According to r²SCAN ΔSCF, a Zn atom (neighbours O at 1.86, 1.87 and 1.92 Å; nearest metal Zn at 3.08 Å; 2.21 Å from the defect) at an O vacancy (charge +2; the missing O was bonded to 1 In, 1 Ga and 1 Zn; nearest metals In at 2.1 Å, Zn at 2.2 Å, Ga at 2.4 Å, Zn at 2.9 Å and Zn at 3.0 Å) in amorphous InGaZnO4 (remark: not checked against measurements; a learned potential made the glass; without the cell's charged background, about 0.2 eV higher per unit of positive charge) has a Zn 2p core-level shift (CLS) from the mean Zn binding energy in the pristine film of 0.53 eV.